Relaxed structures from a DFT study of these cases:
- the reaction Cu* + Cl* + HI(g) → CuI* + HCl(g) at a top Cu atom (originally bonded to 3 Cl) on CuCl(110)
- the reaction CuI* → Cu vacancy + CuI(g) at a top Cu atom (originally bonded to 3 Cl) on CuCl(110)
- the reaction Cu* + Cl* → Cu vacancy + CuCl(g) at a top Cu atom (originally bonded to 3 Cl) on CuCl(110)
- the reaction Cu* + Cl* + HI(g) → Cu vacancy + CuI(g) + HCl(g) at a top Cu atom (originally bonded to 3 Cl) on CuCl(110)
- the etch reaction CuCl(s) + HI(g) → CuI(g) + HCl(g) of bulk CuCl (F-43m)
- a top Cu atom (originally bonded to 3 Cl) carrying 1 I (the surface has 1 Cl fewer) on CuCl(110)

They can include metastable forms and reference structures, such as a clean host or a free molecule. Learned potentials proposed many of the starting structures, and made any amorphous part.

A slab (Cl39Cu40I), relaxed in r2SCAN+rVV10 with the first 32 atoms held:
80
Lattice="13.0353 0 0 -4.3451 12.2898 0 0 0 27.5" pbc="T T F"
Cl 12.092 0.632 6
Cl 7.573 3.756 6.148
Cl -0.889 9.803 6.06
Cl 0.627 3.82 6.333
Cl 3.107 6.953 6.313
Cl 5.099 0.715 6.448
Cl 9.608 7.147 6.45
Cl 5.309 10.296 6.463
Cu 8.016 5.711 7.099
Cu 1.366 5.764 7.077
Cu 10.294 0.225 7.222
Cu 11.758 2.483 7.181
Cu 5.871 2.699 7.224
Cu 3.611 8.974 7.188
Cu -2.691 9.455 7.328
Cu -1.094 11.67 7.266
Cu 2.145 3.43 7.918
Cu 6.045 8.844 7.964
Cu 6.531 0.424 8.143
Cu -1.965 7.074 8.071
Cl 1.945 0.923 8.221
Cl 4.275 4.064 8.2
Cu 4.342 6.754 8.201
Cu 12.612 0.35 8.257
Cu 8.169 3.28 8.26
Cl 10.572 4.003 8.264
Cu -0.366 9.421 8.283
Cl 8.449 10.142 8.255
Cl 1.986 10.181 8.281
Cl 8.697 0.835 8.622
Cl 6.624 6.789 8.587
Cl 0.17 7.002 8.607
Cu 11.761 2.783 9.728
Cu 5.514 2.933 9.747
Cu 3.257 9.048 9.77
Cu -1.257 12.102 9.823
Cu -3.207 9.342 9.865
Cl 0.979 3.73 10.023
Cl 5.414 9.908 10.122
Cl 5.318 0.7 10.22
Cl 9.873 6.97 10.186
Cl 3.238 6.834 10.269
Cl 11.87 0.629 10.379
Cl 7.584 3.819 10.367
Cl -1.037 9.914 10.404
Cu 1.108 5.911 10.726
Cu 5.293 12.099 10.716
Cu 7.867 6.088 10.785
Cl 2.257 0.768 11.908
Cl 4.309 3.721 11.864
Cl 11.084 3.872 11.925
Cl 2.245 10.042 11.925
Cl 8.625 9.959 11.949
Cu 1.855 3.553 12.077
Cl 6.317 7.009 12.199
Cu 6.263 9.517 12.188
Cu 6.061 0.261 12.341
Cl 8.431 0.9 12.265
Cu 10.501 6.241 12.278
Cl -0.142 7.021 12.27
Cu 8.94 4.03 12.413
Cu 3.968 5.865 12.394
Cu 0.179 0.295 12.454
Cu 0.174 9.521 12.565
Cu 9.69 8.523 13.248
Cu 3.91 9.408 13.249
Cu 5.348 11.653 13.239
Cu -0.485 2.647 13.297
Cu 5.727 2.724 13.329
Cu 1.559 5.826 13.258
Cu 8.159 6.347 13.292
Cu -0.654 11.882 13.255
Cl 11.673 0.693 13.971
Cl 7.434 4.072 14.013
Cl 3.217 7.204 14.003
Cl -1.462 9.882 14.008
Cl 1.21 3.783 14.205
Cl 5.747 9.816 14.425
Cl 9.993 6.726 14.505
I 5.395 0.691 14.747

A slab (Cl39Cu40I), relaxed in r2SCAN+rVV10 with the first 32 atoms held:
80
Lattice="13.0353 0 0 -4.3451 12.2898 0 0 0 27.5" pbc="T T F"
Cl 12.092 0.632 6
Cl 7.573 3.756 6.148
Cl -0.889 9.803 6.06
Cl 0.627 3.82 6.333
Cl 3.107 6.953 6.313
Cl 5.099 0.715 6.448
Cl 9.608 7.147 6.45
Cl 5.309 10.296 6.463
Cu 8.016 5.711 7.099
Cu 1.366 5.764 7.077
Cu 10.294 0.225 7.222
Cu 11.758 2.483 7.181
Cu 5.871 2.699 7.224
Cu 3.611 8.974 7.188
Cu -2.691 9.455 7.328
Cu -1.094 11.67 7.266
Cu 2.145 3.43 7.918
Cu 6.045 8.844 7.964
Cu 6.531 0.424 8.143
Cu -1.965 7.074 8.071
Cl 1.945 0.923 8.221
Cl 4.275 4.064 8.2
Cu 4.342 6.754 8.201
Cu 12.612 0.35 8.257
Cu 8.169 3.28 8.26
Cl 10.572 4.003 8.264
Cu -0.366 9.421 8.283
Cl 8.449 10.142 8.255
Cl 1.986 10.181 8.281
Cl 8.697 0.835 8.622
Cl 6.624 6.789 8.587
Cl 0.17 7.002 8.607
Cu 11.755 2.788 9.737
Cu 5.504 2.927 9.749
Cu 3.261 9.036 9.76
Cu -1.278 12.078 9.82
Cu -3.195 9.344 9.857
Cl 0.968 3.732 10.015
Cl 5.415 9.9 10.122
Cl 5.302 0.694 10.195
Cl 9.872 6.967 10.186
Cl 3.246 6.825 10.274
Cl 11.86 0.63 10.376
Cl 7.578 3.821 10.376
Cl -1.029 9.902 10.412
Cu 1.114 5.909 10.723
Cu 5.294 12.091 10.715
Cu 7.874 6.096 10.813
Cl 2.244 0.786 11.892
Cl 4.281 3.711 11.851
Cl 11.05 3.877 11.923
Cl 2.254 10.015 11.937
Cl 8.632 9.968 11.94
Cu 1.808 3.524 12.079
Cl 6.334 7.019 12.214
Cu 6.272 9.514 12.189
Cu 6.082 0.179 12.271
Cl 8.411 0.863 12.27
Cu 10.505 6.238 12.277
Cl -0.128 7.017 12.27
Cu 8.858 4.023 12.391
Cu 4.001 5.86 12.404
Cu 0.168 0.34 12.457
Cu 0.177 9.505 12.575
Cu 9.682 8.54 13.234
Cu 5.36 11.642 13.241
Cu -0.701 11.855 13.235
Cu -0.517 2.683 13.29
Cu 1.578 5.819 13.252
Cu 8.167 6.299 13.339
Cu 3.928 9.381 13.258
Cu 5.596 2.665 13.352
Cl 11.664 0.711 13.973
Cl 3.236 7.186 14.015
Cl -1.442 9.898 14.033
Cl 1.202 3.784 14.21
Cl 5.277 0.663 14.313
Cl 5.767 9.811 14.43
I 7.452 3.969 14.464
Cl 10.061 6.783 14.49

A slab (Cl39Cu40I), relaxed in r2SCAN+rVV10 with the first 32 atoms held:
80
Lattice="13.0353 0 0 -4.3451 12.2898 0 0 0 27.5" pbc="T T F"
Cl 12.092 0.632 6
Cl 7.573 3.756 6.148
Cl -0.889 9.803 6.06
Cl 0.627 3.82 6.333
Cl 3.107 6.953 6.313
Cl 5.099 0.715 6.448
Cl 9.608 7.147 6.45
Cl 5.309 10.296 6.463
Cu 8.016 5.711 7.099
Cu 1.366 5.764 7.077
Cu 10.294 0.225 7.222
Cu 11.758 2.483 7.181
Cu 5.871 2.699 7.224
Cu 3.611 8.974 7.188
Cu -2.691 9.455 7.328
Cu -1.094 11.67 7.266
Cu 2.145 3.43 7.918
Cu 6.045 8.844 7.964
Cu 6.531 0.424 8.143
Cu -1.965 7.074 8.071
Cl 1.945 0.923 8.221
Cl 4.275 4.064 8.2
Cu 4.342 6.754 8.201
Cu 12.612 0.35 8.257
Cu 8.169 3.28 8.26
Cl 10.572 4.003 8.264
Cu -0.366 9.421 8.283
Cl 8.449 10.142 8.255
Cl 1.986 10.181 8.281
Cl 8.697 0.835 8.622
Cl 6.624 6.789 8.587
Cl 0.17 7.002 8.607
Cu 11.79 2.8 9.728
Cu 5.544 2.917 9.719
Cu 3.266 9.06 9.771
Cu -1.27 12.124 9.84
Cu -3.217 9.34 9.869
Cl 0.99 3.735 10.037
Cl 5.419 9.915 10.124
Cl 5.319 0.696 10.229
Cl 9.867 6.967 10.179
Cl 3.245 6.844 10.27
Cl 11.863 0.637 10.377
Cl 7.599 3.817 10.369
Cl -1.049 9.927 10.395
Cu 1.111 5.921 10.716
Cu 5.29 12.108 10.719
Cu 7.862 6.092 10.789
Cl 2.225 0.774 11.912
Cl 4.402 3.713 11.867
Cl 11.073 3.873 11.917
Cl 2.232 10.036 11.924
Cl 8.617 9.954 11.949
Cu 2.069 3.676 12.043
Cl -0.164 7.038 12.245
Cl 6.312 7.001 12.202
Cu 6.246 9.486 12.192
Cl 8.419 0.882 12.279
Cu 10.497 6.251 12.275
Cu 6.05 0.24 12.355
Cu 8.934 4.045 12.42
Cu 3.892 5.828 12.382
Cu 0.153 0.222 12.452
Cu 0.152 9.533 12.549
Cu 3.89 9.394 13.246
Cu 5.339 11.622 13.241
Cu -0.678 11.903 13.243
Cu -0.607 2.574 13.315
Cu 1.499 5.838 13.274
Cu 8.164 6.373 13.29
Cu 9.704 8.537 13.251
Cu 5.784 2.702 13.381
Cl 11.656 0.61 13.997
Cl 7.457 4.079 14.044
Cl 3.186 7.185 13.999
Cl -1.463 9.893 14.014
Cl 1.116 3.757 14.094
Cl 5.725 9.773 14.429
Cl 9.997 6.732 14.504
I 5.375 0.667 14.761

A slab (Cl39Cu40I), relaxed in r2SCAN+rVV10 with the first 32 atoms held:
80
Lattice="13.0353 0 0 -4.3451 12.2898 0 0 0 27.5" pbc="T T F"
Cl 12.092 0.632 6
Cl 7.573 3.756 6.148
Cl -0.889 9.803 6.06
Cl 0.627 3.82 6.333
Cl 3.107 6.953 6.313
Cl 5.099 0.715 6.448
Cl 9.608 7.147 6.45
Cl 5.309 10.296 6.463
Cu 8.016 5.711 7.099
Cu 1.366 5.764 7.077
Cu 10.294 0.225 7.222
Cu 11.758 2.483 7.181
Cu 5.871 2.699 7.224
Cu 3.611 8.974 7.188
Cu -2.691 9.455 7.328
Cu -1.094 11.67 7.266
Cu 2.145 3.43 7.918
Cu 6.045 8.844 7.964
Cu 6.531 0.424 8.143
Cu -1.965 7.074 8.071
Cl 1.945 0.923 8.221
Cl 4.275 4.064 8.2
Cu 4.342 6.754 8.201
Cu 12.612 0.35 8.257
Cu 8.169 3.28 8.26
Cl 10.572 4.003 8.264
Cu -0.366 9.421 8.283
Cl 8.449 10.142 8.255
Cl 1.986 10.181 8.281
Cl 8.697 0.835 8.622
Cl 6.624 6.789 8.587
Cl 0.17 7.002 8.607
Cu 11.739 2.765 9.723
Cu 5.427 2.906 9.798
Cu 3.271 9.07 9.762
Cu -1.407 11.949 9.793
Cu -3.155 9.492 9.882
Cl 0.943 3.727 10.037
Cl 5.436 9.905 10.13
Cl 5.295 0.648 10.179
Cl 9.85 7.026 10.168
Cl 7.566 3.832 10.349
Cl 3.234 6.861 10.283
Cl 11.896 0.626 10.395
Cl -0.965 9.843 10.442
Cu 1.097 5.911 10.738
Cu 5.329 12.1 10.713
Cu 7.876 6.088 10.802
Cl 2.284 0.62 11.92
Cl 11.012 3.903 11.87
Cl 2.294 10.022 11.934
Cl 8.676 9.961 11.979
I 4.276 3.708 12.117
Cu 6.09 0.193 12.242
Cl 8.442 0.914 12.243
Cu 1.618 3.647 12.174
Cu 10.484 6.256 12.231
Cl 6.373 7.066 12.25
Cu 6.313 9.582 12.198
Cl -0.14 7.04 12.257
Cu 8.84 3.999 12.357
Cu 4.051 6.203 12.438
Cu 0.208 0.437 12.542
Cu 0.24 9.488 12.631
Cu 5.368 11.697 13.244
Cu -0.592 2.771 13.311
Cu 1.613 5.971 13.302
Cu 8.18 6.305 13.321
Cu 9.755 8.534 13.264
Cu 3.967 9.473 13.287
Cu -0.572 11.857 13.293
Cu 5.999 2.545 13.61
Cl 11.655 0.78 13.991
Cl -1.376 9.877 14.088
Cl 7.599 4 14.182
Cl 3.192 7.349 14.156
Cl 1 3.986 14.297
Cl 5.494 0.52 14.394
Cl 5.816 9.879 14.442
Cl 10.04 6.709 14.478
